Calculated properties

We ran ωB97M-V/SMD//B3LYP-D4 with no outer waters on the aqueous conversion of [Cd(HPO4)(H2O)5] (distorted octahedral, singlet, ligand bound by 1 phosphoryl O, protonated at phosphoryl O) to [Cd(HPO4)(H2O)6] (capped trigonal prismatic, singlet, ligand bound by 1 phosphoryl OH, protonated at coordinated phosphoryl O) (balanced by liquid water; ligand, in any protonation state: phosphate) (remark: not checked against measurements) and found that its ΔG⦵ at 25 °C is 16.0 kJ mol⁻¹. When the aqueous conversion of [Ru(NH3)(H2O)5]⁴⁺ (octahedral, triplet) to [Ru(NH3)(H2O)6]⁴⁺ (capped octahedral, singlet) (balanced by liquid water) is calculated with LC-ωPBE-D3(BJ)/SMD//B3LYP-D4 with no outer waters (remark: not checked against measurements), the ΔG⦵ at 25 °C is 60.4 kJ mol⁻¹.